Simulation summary

1. FeBPO₆H₂ in P3₂21: r2SCAN+U shear elastic modulus 41 GPa, Young's modulus E 108 GPa